{"compound": "amorphous InGaZnO4 of low density (5.24 g/cm³)", "system": "Zn atom (bonded to 4 O; to 3 O without the defect; 2.74 Å from the defect) at interstitial H (charge +1; as a hydroxyl; nearest metals In at 2.6 Å, In at 2.7 Å, In at 2.7 Å, Zn at 2.7 Å and Zn at 3.6 Å)", "method": "r2SCAN", "remark": "such values missed their lab check; a learned potential made the glass", "quadrupole coupling C_Q of ⁶⁷Zn [MHz]": 42.1, "field-gradient asymmetry η": 0.61}